First-principles data

HfMn₂O₃ (P6̄2c, hexagonal); SOGGA11; net magnetic moment μ 1.23 μB/atom
CrInO₃(001) (Pnma, orthorhombic), 5.2 Å slab; DFT-PBEsol (remark: not the ground state; doubtful: the k-mesh, or the interpolation on it, may be too coarse); net magnetic moment μ 0.59 μB/atom
Co₆FeNi₂ (C2/m, monoclinic); optB88-vdW; net magnetic moment μ 1.49 μB/atom
MnPt₅(100) (Cmmm, orthorhombic), 7.7 Å slab; DFT (LDA); net magnetic moment μ 0.71 μB/atom